Computed values

Crystal, Case, Method, Remark, "Molecular E_ads, negative for exothermic adsorption [eV]"
OH-terminated hexagonal La2O3(0001) at a coverage of 10.0 OH nm⁻², "MoF6 adsorbed, 1.20 nm² supercell", optB88-vdW//r²SCAN+rVV10, "not checked against measurements; includes a surface proton's move; the slab has a lower form; the surface has many forms, and lower ones may exist", -3.29
"amorphous WO3 with 4.1 OH per nm² (a model of tungsten's native oxide), carrying the product of Mo(PhEt)2 → Mo(PhEt)* + PhEt", "H2 adsorbed, 1.46 nm² cell", optB88-vdW//r²SCAN+rVV10, not checked against measurements; one patch of a glass that a learned potential made; the precursor's own reaction is doubtful, -0.15
Cu(111) (clean surface), "HfCl4 adsorbed on a full inhibitor layer of pinacolborane (bound by HBpin → BC6H12O2* + ½ H2; 2.7 per nm²), 1.48 nm² supercell", rev-vdW-DF2//r²SCAN+rVV10, not checked against measurements, -0.30
amorphous HfO2 with 6.7 OH per nm², "(cyclopentadienyl)tris(dimethylamido)hafnium adsorbed on a full inhibitor layer of octylphosphonic acid (bound by OctPO3H2 + OH* → PC8H17O3* + H* + H2O; 5.0 per nm²), less one molecule per cell,, 1.19 nm² cell", optB88-vdW//r²SCAN+rVV10, not checked against measurements; one patch of a glass that a learned potential made; the reference layer relaxed to a lower form, -1.10
Pt(111) (clean surface), "tetrakis(dimethylamido)hafnium adsorbed on a full inhibitor layer of butanal (bound by butanal → C4H7O* + ½ H2; 5.4 per nm²), less one molecule per cell,, 1.67 nm² supercell", optB88-vdW//r²SCAN+rVV10, not checked against measurements; the reference layer relaxed to a lower form, -0.93
amorphous SiO2 with 4.1×10¹⁴ OH/cm², "(cyclopentadienyl)tris(dimethylamido)zirconium adsorbed on a full inhibitor layer of (dimethylamino)trimethylsilane (bound by SiMe3(NMe2) + H* → SiC3H9* + C2H7N; 2.8 per nm²), less one molecule per cell,, 1.45 nm² supercell", ωB97M-V//r²SCAN+rVV10, not checked against measurements; one patch of a glass that a learned potential made; the slab has a lower form, -0.83
Co(0001) (clean surface), "dimethylbis(methylcyclopentadienyl)hafnium adsorbed, 1.47 nm² supercell", optB88-vdW//r²SCAN+rVV10, not checked against measurements, -1.03
Mo(110) (clean surface), "triisobutylaluminium adsorbed on a full inhibitor layer of butanethiol (bound by BuSH → C4H9S* + ½ H2; 5.9 per nm²), less one molecule per cell,, 1.54 nm² supercell", rev-vdW-DF2//r²SCAN+rVV10, not checked against measurements, -0.64